First-principles data

According to RPBE, diffusion of the pair of substitutional Ti and a vacancy on Al sites along the (211) twin boundary in θ-CuAl2 (remark: not checked against measurements) has a segregation energy referenced to the identical defect in bulk CuAl₂ (negative values favor segregation) of -0.30 eV. At the HSE06 on r2SCAN geometries level, an O atom (bonded to 2 In and 1 Ga; 2.58 Å from the defect) at an O vacancy holding two H (charge 0; as two H on metals; the missing O was bonded to 3 In and 1 Ga; nearest metals Ga at 2.1 Å, In at 2.2 Å, In at 2.2 Å, In at 2.3 Å and In at 3.6 Å) in amorphous In-Ga oxide (In:Ga = 3:1) (remark: such values missed their lab check; a learned potential made the glass) shows a nuclear quadrupole coupling constant C_Q of ¹⁷O of 5.11 MHz. According to HISS, C_Si-C_Si in beta-silicon nitride (spin-polarized, total moment 0 μB at charge state -2 and 1 μB at charge state -3, not the lowest-energy structure but a metastable one at charge state -2) (remark: it has rearranged away from the named sites; one charge is never the lowest (negative U)) has a total mass-weighted distortion ΔQ (-2/-3) of 3.80 amu^½ Å and a peak atomic displacement for the -2/-3 charge-state pair of 0.79 angstrom. According to PBEsol on r2SCAN geometries, an Zn atom occupying an Ir site in amorphous Ir₄₅Ta₅₅ (averaged over sites) (remark: not checked against measurements; a learned potential made the glass; only 2 sites gave a value) has a formation energy of the substitutional atom, bulk Zn and Ir references of 0.78 eV.